Computed values

DFT-PBEsol run on La4Ru3Cu (Pmm2) finished: DOS within ~0.2 eV of E_F = 0.541 states/eV per atom
DFT-r2SCAN run on WAu5 (P-62m), +2.4% biaxial strain parallel to (0001), zero out-of-plane strain finished: DOS within ~0.2 eV of E_F = 0.578 states/eV per atom, total energy per atom referenced to zero strain = 23.32 meV per atom, average in-plane normal stress (+ tensile, − compressive) = 8.445 GPa